Calculated properties

Ir3Au (space group R-3m), -1% biaxial strain in the (0001) plane
functional: GGA-PBEsol
V/N: 14.6 Å³ per atom